DFT results

[ωB97X-D3(BJ)] gaseous Zr(OiPr)2⁻, doublet, anion of: diisopropoxozirconium: vibrational zero-point energy = 5.309 eV
[ωB97X-D3(BJ)] gaseous Ga(acac)3, name: tris(acetylacetonato)gallium: vibrational zero-point energy = 9.303 eV
[ωB97X-D3(BJ)] gaseous Ir(acac)2⁺, triplet, cation of: bis(acetylacetonato)iridium: vibrational zero-point energy = 6.209 eV
[ωB97X-D3(BJ)] gaseous GeCl3(OSiH3)⁺, doublet, cation of: trichloro(siloxy)germane (remark: the ion is at best metastable): vibrational zero-point energy = 0.889 eV
[ωB97X-D3(BJ)] gaseous MoSF4, name: tetrafluorosulfidomolybdenum: vibrational zero-point energy = 0.317 eV, lowest normal-mode frequency (harmonic) = 124 cm-1, highest harmonic frequency ω_max = 726 cm-1
[ωB97X-D3(BJ)] gaseous Mo(CF3)Cl5, name: pentachloro(trifluoromethyl)molybdenum: vibrational zero-point energy = 0.593 eV
[ωB97X-D3(BJ)] gaseous MnCp2, name: bis(cyclopentadienyl)manganese (remark: a ground state's spin is unsure): vibrational zero-point energy = 4.636 eV
[ωB97X-D3(BJ)] gaseous TaF5(CO)⁺, doublet, rearranged, cation of: carbonylpentafluorotantalum: vibrational zero-point energy = 0.542 eV, lowest normal-mode frequency (harmonic) = 56 cm-1, highest harmonic frequency ω_max = 1827 cm-1
[ωB97X-D3(BJ)] gaseous InH(OMe), name: hydrido(methoxo)indium: vibrational zero-point energy = 1.248 eV, lowest normal-mode frequency (harmonic) = 38 cm-1, highest harmonic frequency ω_max = 3076 cm-1
[ωB97X-D3(BJ)] gaseous InCl3(AsH3)⁺, doublet, in loosely held pieces, cation of: (arsine)trichloroindium (remark: DFT may falsely share the charge between the ion's pieces): vibrational zero-point energy = 0.759 eV, lowest normal-mode frequency (harmonic) = 35 cm-1, highest harmonic frequency ω_max = 2404 cm-1
[ωB97X-D3(BJ)] gaseous RuFCl⁺, quartet, cation of: chlorofluororuthenium: vibrational zero-point energy = 0.085 eV
[ωB97X-D3(BJ)] gaseous TaF3(OH), name: trifluoro(hydroxo)tantalum: vibrational zero-point energy = 0.521 eV, lowest normal-mode frequency (harmonic) = 142 cm-1, highest harmonic frequency ω_max = 3976 cm-1
[ωB97X-D3(BJ)] gaseous CuCl(PF3)⁻, doublet, anion of: chloro(trifluorophosphine)copper: vibrational zero-point energy = 0.250 eV, lowest normal-mode frequency (harmonic) = 64 cm-1, highest harmonic frequency ω_max = 800 cm-1
[ωB97X-D3(BJ)] gaseous GeMe2I2, name: diiododimethylgermane: vibrational zero-point energy = 2.063 eV
[ωB97X-D3(BJ)] gaseous MoF5(OH)⁻, doublet, anion of: pentafluoro(hydroxo)molybdenum: vibrational zero-point energy = 0.664 eV, lowest normal-mode frequency (harmonic) = 110 cm-1, highest harmonic frequency ω_max = 3838 cm-1
[ωB97X-D3(BJ)] gaseous ZnEt(OSiMe3)⁺, doublet, cation of: ethyl(trimethylsiloxo)zinc: vibrational zero-point energy = 4.855 eV
[ωB97X-D3(BJ)] gaseous GaMe(NMe2)⁻, singlet, anion of: (dimethylamido)(methyl)gallium: vibrational zero-point energy = 3.124 eV
[ωB97X-D3(BJ)] gaseous GaH3(C2H4)⁺, doublet, rearranged, cation of: (ethylene)trihydridogallium: vibrational zero-point energy = 2.072 eV
[ωB97X-D3(BJ)] gaseous CFCl2Br, name: bromodichlorofluoromethane: vibrational zero-point energy = 0.300 eV, lowest normal-mode frequency (harmonic) = 207 cm-1, highest harmonic frequency ω_max = 1116 cm-1
[ωB97X-D3(BJ)] gaseous SeHEt⁺, doublet, cation of: ethylhydridoselenium: vibrational zero-point energy = 1.992 eV
[ωB97X-D3(BJ)] gaseous Se(NMe2)2⁺, doublet, cation of: bis(dimethylamido)selenium: vibrational zero-point energy = 4.508 eV
[ωB97X-D3(BJ)] gaseous MoCl5(NHtBu)⁺, doublet, rearranged, cation of: (tert-butylamido)pentachloromolybdenum (remark: the ion is at best metastable): vibrational zero-point energy = 4.050 eV
[ωB97X-D3(BJ)] gaseous RuCp(SiH3)(CO)2, name: dicarbonyl(cyclopentadienyl)(silyl)ruthenium: vibrational zero-point energy = 3.522 eV
[ωB97X-D3(BJ)] gaseous SiMe3I, name: iodotrimethylsilane: vibrational zero-point energy = 3.066 eV
[ωB97X-D3(BJ)] gaseous Hf(MeCp)2(OMe)⁺, singlet, cation of: methoxobis(methylcyclopentadienyl)hafnium: vibrational zero-point energy = 7.305 eV
[ωB97X-D3(BJ)] gaseous AlCl2(NC4H8), name: dichloro(pyrrolidino)aluminium: vibrational zero-point energy = 3.380 eV
[ωB97X-D3(BJ)] gaseous Mo(NtBu)⁺, quartet, cation of: (tert-butylimido)molybdenum: vibrational zero-point energy = 3.451 eV
[ωB97X-D3(BJ)] gaseous AlF3(NHMe2)⁻, doublet, in loosely held pieces, anion of: (dimethylamine)trifluoroaluminium (remark: the ion is at best metastable): vibrational zero-point energy = 2.740 eV
[ωB97X-D3(BJ)] gaseous ZrCl3, name: zirconium trichloride: vibrational zero-point energy = 0.091 eV
[ωB97X-D3(BJ)] gaseous SiH2ClBr⁺, doublet, cation of: bromochlorosilane: vibrational zero-point energy = 0.536 eV, lowest normal-mode frequency (harmonic) = 160 cm-1, highest harmonic frequency ω_max = 2393 cm-1
[ωB97X-D3(BJ)] gaseous FeBr(CO)3, name: bromotricarbonyliron (remark: a ground state's spin is unsure): vibrational zero-point energy = 0.711 eV, lowest normal-mode frequency (harmonic) = 46 cm-1, highest harmonic frequency ω_max = 2239 cm-1
[ωB97X-D3(BJ)] gaseous HfF2, name: hafnium difluoride: vibrational zero-point energy = 0.087 eV